Simulation summary

Ag3Al5 (P-4m2), Pd substituting for Ag (next to 4 Ag and 8 Al), 1 in 12
functional: PBEsol
substitution energy: -1.40 eV